With r²SCAN, we obtain for YCo6Sn6 (P6/mmm) an electrons per atom (filled shells, Sn 5p) of 2.9 and a band centre from the Fermi level (filled shells, Sn 5p) of -3.88 eV.
With r²SCAN, we obtain for Ni4GaP (Pmc21) an electrons per atom (filled shells, P 3p) of 3.8 and a band centre from the Fermi level (filled shells, P 3p) of -5.92 eV.
Calculations on C5H2Cl2N4 (No. 19) with r²SCAN+rVV10 yield an electrons per atom (filled shells, C 2p) of 2.3, a band centre from the valence band top (filled shells, C 2p) of -5.55 eV, an electrons per atom (filled shells, H 1s) of 0.6, a band centre from the valence band top (filled shells, H 1s) of -7.20 eV, an electrons per atom (filled shells, N 2p) of 3.7 and a band centre from the valence band top (filled shells, N 2p) of -4.19 eV.
With r²SCAN, we obtain for K2PdF4 (No. 12) an electrons per atom (filled shells, K 3p) of 6.0, a band centre from the valence band top (filled shells, K 3p) of -11.47 eV, an electrons per atom (filled shells, Pd 4d) of 8.4, a band centre from the valence band top (filled shells, Pd 4d) of -1.06 eV, an electrons per atom (filled shells, F 2p) of 5.7 and a band centre from the valence band top (filled shells, F 2p) of -3.46 eV.
Calculations on ZrPt2 (No. 62) with r²SCAN yield an electrons per atom (filled shells, Zr 4d) of 2.9, a band centre from the Fermi level (filled shells, Zr 4d) of -3.68 eV, an electrons per atom (filled shells, Pt 5d) of 8.9 and a band centre from the Fermi level (filled shells, Pt 5d) of -4.04 eV.
With r²SCAN, we obtain for LaPtCuGa2 (No. 129) an electrons per atom (filled shells, Cu 3d) of 9.6, a band centre from the Fermi level (filled shells, Cu 3d) of -3.39 eV, an electrons per atom (filled shells, Ga 4s) of 1.2, a band centre from the Fermi level (filled shells, Ga 4s) of -6.55 eV, an electrons per atom (filled shells, Ga 4p) of 2.3 and a band centre from the Fermi level (filled shells, Ga 4p) of -2.88 eV.
With r²SCAN, we obtain for EuMgCdAs2 (No. 156) an electrons per atom (filled shells, Eu 5d) of 1.6, an electrons per atom (filled shells, Eu 4f) of 6.9, a band centre from the Fermi level (filled shells, Eu 4f) of -0.38 eV, an electrons per atom (filled shells, Cd 4d) of 10, a band centre from the Fermi level (filled shells, Cd 4d) of -9.91 eV and an electrons per atom (filled shells, As 4s) of 1.6.
With r²SCAN, we obtain for La2GaSn (No. 11) an electrons per atom (filled shells, La 5d) of 2.1, a band centre from the Fermi level (filled shells, La 5d) of -1.53 eV, an electrons per atom (filled shells, La 4f) of 0.1, a band centre from the Fermi level (filled shells, La 4f) of -1.21 eV, an electrons per atom (filled shells, Ga 4s) of 1.2 and a band centre from the Fermi level (filled shells, Ga 4s) of -5.91 eV.